DFT-PBEsol gives anticotunnite Li₂O (-1% uniaxial deformation along [010]) an energy difference ΔE with respect to the unstrained lattice of 0.374 meV/atom and a uniaxial stress (+ tensile, − compressive) of -1.591 GPa.
DFT-PBEsol predicts that Sc₂Se₃ (Pnma) (+4.5% equibiaxial strain in (001)) has an energy difference ΔE with respect to the unstrained lattice of 33.26 meV/atom and a mean in-plane stress σ∥ (positive = tensile) of 5.359 GPa.
DFT-r2SCAN predicts that Cu₂ZnSiS₄ (Pmn2₁) ((001) plane strained biaxially by +1.5%, remaining dimensions unchanged) has an energy difference ΔE with respect to the unstrained lattice of 4.885 meV/atom and a mean in-plane stress σ∥ (positive = tensile) of 2.814 GPa.
DFT-r2SCAN gives MgSiO₃ (C2/m) (+1.6% equibiaxial strain in (001)) an energy difference ΔE with respect to the unstrained lattice of 4.586 meV/atom and a mean in-plane stress σ∥ (positive = tensile) of 4.865 GPa.
PET-MAD-S 1.6 (machine-learned potential) predicts that AgTlSe₂ (R3̄m) (+2.4% equibiaxial strain in (112̄0)) has an energy difference ΔE with respect to the unstrained lattice of 6.675 meV/atom and a mean in-plane stress σ∥ (positive = tensile) of 1.863 GPa.
r2SCAN+rVV10 predicts that ordered CdGeAs₀.₅P₁.₅ (C2) (+2% uniaxial deformation along [100]) has an energy difference ΔE with respect to the unstrained lattice of 2.211 meV/atom and a uniaxial stress (+ tensile, − compressive) of 1.571 GPa.
DFT-r2SCAN gives Cd2Zn4SeS5 (P1) (+2% uniaxial strain along [001]) an energy difference ΔE with respect to the unstrained lattice of 2.088 meV/atom and a uniaxial stress (+ tensile, − compressive) of 1.550 GPa.
DFT-PBEsol predicts that ScAlN2 (I41/amd) (-3% biaxial strain in the (110) plane) has an energy difference ΔE with respect to the unstrained lattice of 32.70 meV/atom and a mean in-plane stress σ∥ (positive = tensile) of -18.23 GPa.